Q: What does PET-OMAD-S (machine-learned potential) give for tetragonal HfZrAuAg [P4mm, No. 99]?
A: The enthalpy of formation is -0.37 eV atom⁻¹.

Q: What does HSE06 give for the (100) facet of orthorhombic Ti3Ga [Pmmn, No. 59] (6.9 Å slab)?
A: The vacuum work function is 4.44 eV.

Q: What does PBEsol give for cobalt at the niobium position in cubic Nb3Rh [Pm-3n, No. 223] (on 1 of 24 sublattice sites)?
A: The D(E) averaged from about 0.4 eV below to about 0.4 eV above EF is 0.948 states/eV per atom.

Task: estimate the r2SCAN result for gallium at the zinc position in tetragonal Sc3ZnAl2 [P4/mmm, No. 123] (on 1 of 4 sublattice sites).
Answer: lattice parameter a 3.325 angstrom, c 10.29 angstrom, avg. dopant–NN distance (8 neighbors) 2.876 angstrom and per-atom volume change ΔV/V0 -0.042 %

Task: estimate the HSE06 result for orthorhombic Sr2Cu2SbAs [Imma, No. 74] (remark: doubtful: it includes the strain energy of another functional's geometry).
Answer: formation energy referenced to the P4/nmm phases of SrCuAs and SrCuSb 12.15 meV atom⁻¹

Task: estimate the r2SCAN result for titanium at the hafnium position in hexagonal Hf2Zr3Sb3 [P6_3/mcm, No. 193] (on 1 of 8 sublattice sites).
Answer: substitution energy E_sub -0.19 eV

Q: What does PBEsol give for the (11-20) facet of rhombohedral Al2B2P3Sb [R3m, No. 160] (3.7 Å slab)?
A: The surface formation energy is 0.67 J/m^2.

Q: What does HSE06 give for a (11-20) film of RuB (about 7 Å thick, with Co for the outermost Ru) (remark: doubtful)?
A: The vacuum work function is 4.00 eV.

Task: estimate the LDA result for a neutral tellurium-on-scandium antisite (site 1 of 3) in monoclinic Sc5AsTe5 [C2/m, No. 12] (33-atom supercell, elemental reference states) (remark: doubtful: it includes the strain energy of another functional's geometry).
Answer: formation energy E_f 3.13 eV

Task: estimate the HSE12 result for a (10-10) slab of VMoSi (approximately 12 Å thick, indexed in the ordered unit cell, with Zr on the outermost V sites).
Answer: vacuum work function 4.46 eV

Experimentally, undoped AgGaS2 (I-42d) has a band gap of 2.76 eV (298 K).
Task: estimate the LDA result for yttrium at the silver position in chalcopyrite AgGaS2 (on 1 of 16 sublattice sites) (remark: doubtful: the moment doesn't fit the electron count, so bands are partly filled on this k-mesh).
Answer: calculated largest Eg near the Fermi energy 0.818 eV and calculated energy gap between occupied and unoccupied states 0.000 eV

Q: What does MS0 give for the neutral tantalum vacancy in hexagonal TaNb2WS8 [P-6m2, No. 187] (48-atom supercell, elemental reference states) (remark: doubtful: it includes the strain energy of another functional's geometry)?
A: The formation energy E_f is 5.56 eV.

Task: estimate the PBEsol result for the (10-10) facet of Ti2GaC MAX phase [P6_3/mmc, No. 194] (13.2 Å slab).
Answer: surface formation energy 2.83 J/m^2

Task: estimate the AM05 result for Sc substituting for Ba (site 3 of 3) in Ba5Nb4O15 [P-3m1] (1 in 5) (remark: doubtful: it includes the strain energy of another functional's geometry).
Answer: substitution energy E_sub 0.19 eV

Q: What does PBEsol+D3(BJ) give for a neutral interstitial hydrogen atom in monoclinic Lu2GeSiO7 [Cm, No. 8] (33-atom supercell, elemental reference states) (remark: doubtful: it includes the strain energy of another functional's geometry)?
A: The formation energy E_f is 1.85 eV.

Task: estimate the HSE06 result for Hf2PtNiSi2 [R3m].
Answer: average volume per atom 17.3 Å^3/atom